{"formula": "H₂NiO₂", "sg": "P3̄m1, no. 164", "case": "point defect N_O, 16.7% N-doped, under +0.75% (0001) epitaxial strain", "xc": "rev-vdW-DF2", "length of lattice vector a [Å]": 3.166, "unit-cell parameter c [Å]": 4.455, "average nearest-neighbor distance at the doped site [Å]": 1.033, "ΔV_atom/V_atom [%]": 0.875}